crystal	functional	remark	energy of the substitutional Re above the most stable state of Re there [eV]	energy of the pair of substitutional Re and a vacancy on Ru sites above the most stable state of Re there [eV]
Re diffusion along the symmetric tilt grain boundary of hcp Ru with boundary plane (10-11) and tilt axis [1-210]	RPBE	the same calculation in r2SCAN missed its lab check	0.00	1.84